When BaSn$_3$O$_4$ (space group P-62c, no. 190) is calculated with DFT-PBEsol, the elastic Debye temperature is 234.0 K.
We ran DFT (r2SCAN) on Sc$_4$PdNi$_2$Cu (space group R-3m, no. 166) (+0.5% biaxial strain in the (10-10) plane) and found that its density of states within about 0.2 eV of the Fermi level is 0.621 states/eV per atom, its energy relative to the unstrained cell is 0.493 meV/atom and its mean in-plane stress, positive in tension is 0.896 GPa.
We ran r²SCAN+SOC on CsRb$_3$H$_4$Po$_4$ (space group Imm2, no. 44) (remark: doubtful: it includes the strain energy of another functional's geometry) and found that its energy of mixing from RbHPo and CsHPo in the Amm2 structure is 2.481 meV/atom.
We ran DFT (r2SCAN) on Hf$_3$ZrGe$_4$Sb$_4$ (space group I4mm, no. 107) (at 1 GPa) and found that its lattice constant a is 5.366 Å, its lattice constant c is 17.20 Å, its density is 9.415 g/cm³, its mean distance to the nearest neighbour is 2.824 Å, its shortest distance from Hf to its first shell of neighbours is 2.857 Å and its longest distance from Hf to its first shell of neighbours is 3.132 Å.